DFT results

crystal  space group  theory  formation energy from the elements [eV per atom]
monoclinic Ag3Hg2Mg2Na2S14Tl5  C2/m  r²SCAN  -0.49
CaScS2  R-3m  r²SCAN  -2.25